Simulation summary

formula, symmetry, system, theory, remark, me* [m_e]
cubic PbHfO3, Pm-3m, -, SCAN, -, 0.28
BiScSTe2, -, sheet, PBEsol, -, 0.14
Ge1 N8 Si4 Sn1, Pm, -1% (001) biaxial strain, GFN1-xTB (tight binding), -, 1.57
O3 Sn1 Zn1, C2/m, +2% [010] uniaxial strain, LAK, -, 0.22
KLaZr2O6, Amm2, -, r2SCAN, doubtful, 0.81
Hf2TiO6, P-3m1, -, optB88-vdW, -, 1.99
Cd1 Mg2 O4 Zn1, P4/mmm, -, r2SCAN+rVV10, -, 0.23
ScInN2, Pm, -, PBEsol, -, 0.38
Cd1 Mg2 O6 Zn3, P3m1, +2% (0001) biaxial strain, PBE, -, 0.21
WMoS3Se, Cm, "+1.5% biaxial strain in the (100) plane, other dimensions held", r2SCAN+D3(BJ), doubtful, 0.55
PbSi3C4, P3m1, -, LDA, -, 0.34
Pb2HfTiO6, P4/mmm, -, PBE, doubtful, 0.73
Cl12 Cs3 Pt2 Rb1, P-4m2, "+2.25% shear, axes [001] and [100]", PBEsol, doubtful, 0.99
Ba1 Ni1 O6 Sn1 W1, F-43m, -, PBEsol, doubtful, 0.69
Mg2ZnO3, P-3m1, +1.2% biaxial strain in the (0001) plane, r2SCAN, -, 0.33
Ge1 O4 Si1, Cmmm, at 8 gigapascals, GLLB-SC, -, 0.39
S2 W1, -, 2D sheet, PBEsol, -, 0.30
TiZrO4, R-3m, at 10 GPa, r2SCAN, doubtful, 1.91
Ga1 O3 Sc1, Cm, -0.8% (010) biaxial strain, r2SCAN, -, 0.47
SnGeSi2O8, P1, -2.4% biaxial strain in the (001) plane, PW91, -, 0.60
Cl2 N2 Si1 Sr2, C2/m, -, rVV10, -, 0.42
N2 Sn1 Zn1, R-3m, -, PBEsol, doubtful, 0.31
Sc2Ge2Te5, P-3m1, at 6 GPa, rev-vdW-DF2, doubtful: the gap is so narrow that the bands may be inverted, 0.43
Mg5Cd3S8, P222, -, PBEsol, -, 0.22